{"compound": "Sr2Zn3Ga2", "space_group": "C2/m", "method": "r2SCAN meta-GGA", "elastic tensor component C44 [GPa]": 27.0, "elastic tensor component C55 [GPa]": 10.5, "elastic tensor component C66 [GPa]": 27.7, "elastic tensor component C15 [GPa]": -7.2, "elastic tensor component C25 [GPa]": 7.8, "elastic tensor component C35 [GPa]": -10.1}
{"compound": "Na3Tl4AgCl8", "space_group": "R-3m", "method": "r2SCAN+rVV10", "band center ε_3p − E_VBM of occupied Cl states [eV]": -2.55}
{"compound": "Ba₂ZnSbO₆", "space_group": "Fm3̄m", "method": "HSE06 hybrid DFT", "calculated VBM–CBM gap [eV]": 0.00}
{"compound": "Y₂CuO₄", "space_group": "Cmce", "method": "r2SCAN meta-GGA", "mean Bader effective charge QB of Y [e]": 2.21, "mean Bader effective charge QB of Cu [e]": 1.03, "mean Bader effective charge QB of O [e]": -1.36}
{"compound": "C₁₅H₁₇FN₂O₂", "space_group": "P1̄", "method": "r2SCAN+rVV10", "hole eff. mass (12° from [011̄]) [m₀]": 10, "hole eff. mass (14° from [011]) [m₀]": 22, "effective mass of holes at 18° to the bc-plane normal [m₀]": 42}
{"compound": "MnPdAs", "space_group": "P2₁/m", "method": "r2SCAN meta-GGA", "manganese 3d density of states at the Fermi energy per eV per manganese atom": 0.49, "palladium 4d density of states at the Fermi energy per eV per palladium atom": 0.34, "arsenic 4s density of states at the Fermi energy per eV per arsenic atom": 0.046, "arsenic 4p density of states at the Fermi energy per eV per arsenic atom": 0.39}
{"compound": "Ag₂GeO₂F₂", "space_group": "C2/m", "method": "r2SCAN meta-GGA", "EFG tensor eigenvalue Vzz for O [×10²¹ V/m²]": -8.41, "quadrupole asymmetry parameter for oxygen": 0.52, "O quadrupolar coupling magnitude [MHz]": 5.21, "highest O NQR frequency [MHz]": 1.49, "EFG tensor eigenvalue Vzz for F [×10²¹ V/m²]": 11.7, "quadrupole asymmetry parameter for fluorine": 0.58}
{"compound": "Sc₈OsAg₂", "space_group": "C2/m", "method": "r2SCAN meta-GGA", "mean Bader effective charge QB of Sc [e]": 1.29, "mean Bader effective charge QB of Os [e]": -4.27, "mean Bader effective charge QB of Ag [e]": -3.01}